Calculated properties

Ti5As2S in Pbam, #55 by PET-MAD-S 1.6 (machine-learned potential) -> G_VRH 73.19 GPa, E_VRH 186.3 GPa, VRH Poisson's ratio 0.273, longitudinal acoustic velocity (polycrystalline average) 6.458 km s⁻¹, speed of sound (shear waves, polycrystal) 3.611 km s⁻¹, Debye temperature (elastic) 479.2 K
PtIrGe2 in P21/m, #11, (0 0 1)-oriented surface, 18.6 Å film by HSE06 -> density of states N(E) averaged over approximately EF ± 0.2 eV 0.232 states/eV per atom
GaAlFeTa6 in P-6, #174 by AM05 (remark: doubtful: it includes the strain energy of another functional's geometry) -> ΔEf -0.19 eV atom⁻¹
Be2CsI5 in C2, #5, neutral V_I (site 2 of 3), 32-atom cell by HSE06 -> theoretical width of the largest electronic gap close to EF 2.742 eV, theoretical E_gap (HOMO-LUMO) 1.831 eV, total spin magnetic moment of the cell 1 Bohr magnetons, maximum local spin moment 0.319 Bohr magnetons
AlCoNb in Pnma, #62, (0 1 0)-oriented surface, 5.8 Å film by PET-OMat-S (machine-learned potential) -> surface formation energy 2.02 J/m^2
MnGe2Cl6 in C2/m, #12 by r2SCAN-L -> maximum local spin moment 4.493 Bohr magnetons
Heusler MnCo2Si in Fm-3m by PBEsol+DMFT -> largest paramagnetic-state d-shell local moment at long times 3.304 Bohr magnetons, maximum short-time (τ = 0) d-shell moment 3.503 Bohr magnetons
GaCu4Y in Cmmm, #65 by r²SCAN -> cell length a 5.046 angstrom, cell parameter along the b axis 8.689 angstrom, lattice parameter c 4.101 angstrom